When PrInTe2 [R-3m] is calculated with r²SCAN+rVV10, the volume per atom is 35.5 Å3/atom.

We ran DFT-r2SCAN on the (114) surface of Pt2AuH2 [I4/mmm] (remark: on (114), with the saddle 0.43 eV below the gas) and found that its ΔE‡_diss from H2(g) (r²SCAN) is 0 eV.

When Cu7PdP8N16 [I-4] is calculated with B3LYP, the mass density is 5.28 g/cm3 and the formation energy ΔE_cp relative to the most competing phases is 91 meV/atom.

When YFe4Al8 [I4/mmm] is calculated with DFT-r2SCAN, the heat of formation is -0.38 eV atom⁻¹.

We ran HSE06, as a correction to r²SCAN on Sc2In4O9(01-12) [P-3c1] and found that its E_vac − E_C (HSE06) is 2.82 eV and its HSE06 ionization potential of the most stable surface is 6.88 eV.

When Sr2CdO3 [Cmcm] is calculated with DFT-HSE06, the calculated band gap is 3.00 eV.

When Sr2CdIrO6 [P2_1/c] is calculated with DFT-r2SCAN, the magnetic moment per atom is 0.00 μB/atom.

When Mo5Cr4(4 1 1) [I4/mmm] (no spin) is calculated with DFT (LDA), the specific surface energy is 3.35 J/m².

We ran r²SCAN+rVV10 on Ag2SnSe3 [Cc] and found that its magnetic moment per atom is 0.00 μB/atom.

When Mg6Al7 [R-3m] is calculated with DFT-r2SCAN, the calculated band gap is 0.00 eV.

We ran DFT (LDA) on CaLa3Te4 [Cmmm] and found that its incompressibility is 60 GPa.

We ran r²SCAN+U on Ba2YCoO5 [P2_1/c] and found that its incompressibility is 87 GPa.

We ran DFT-r2SCAN on Ba3P2O6 [R-3m] (no spin) and found that its volume per atom is 17.2 Å3/atom.

When BaLaCuTe3(0 0 1) [Pnma] is calculated with the study of adsorption in HSE06 (starting from r²SCAN+rVV10's structures), the HSE06 adsorption energy of O is 1.55 eV, the HSE06 adsorption energy of S is 0.20 eV and the ΔΔE_ads(O − S) from HSE06 hybrid DFT is 1.35 eV.

We ran r²SCAN+rVV10 on interstitial Si in Cd5TeSe4 [P3m1] and found that its volume occupied by a single inserted Si atom is 5.6 Å3 and its net spin moment change of the simulation cell after inserting one silicon atom is 0.00 Bohr magnetons.

We ran DFT-r2SCAN on TbBi2O4Br [P4/mmm] and found that its incompressibility is 75 GPa.